DFT results

With RPBE//r2SCAN+rVV10, we obtain for the reaction NH2(surface) + HCl(g) → Cl(surface) + NH3(g) on (0001) surface of β-Si3N4 bearing 6.0 NH2 and 6.0 NH per nm², after 4.0 NH2 per nm² were replaced by Cl (1.50 nm² cell) (remark: not checked against measurements) a mean energy of reaction for building up this coverage from zero of -0.44 eV and an incremental reaction energy, averaged from 2.0 per nm² up to this coverage of -0.38 eV.
With GGA-PBEsol, we obtain for HfO2 with the antipolar Pbca structure (clamped to the polar phase's (001) plane at -1% biaxial strain, in its own lowest orientation) (remark: not checked against measurements) a shortest edge length of the pseudo-cubic unit cell of 4.968 Å, a middle pseudocubic lattice parameter of 5.069 Å and a longest edge of the pseudocubic cell of 5.176 Å.